DFT results

With r²SCAN, we obtain for orthorhombic CoGaAl₂ [Cmcm] (ε_biax = -1% in the (010) plane) a longest Al–X distance (X = first-shell neighbor) of 2.414 Å and an ε_⊥ (normal to the (010) plane) of 0.714 %.
With r²SCAN, we obtain for orthorhombic CrNiSi [Pnma] (parallel spin alignment) a magnetization M of 1.15 μ_B/atom.
Calculations on orthorhombic C₃H₂₀N₄S₁₀ [Fmm2] (external pressure of 1.5 GPa) with r2SCAN+D3(BJ) yield a longest S–X distance (X = first-shell neighbor) of 1.721 Å and a volume strain ε_V of -9.426 %.
With PBEsol, we obtain for tetragonal AgGa₂PSe₂ [I4̄m2] a calculated band gap E_g of 0.21 eV.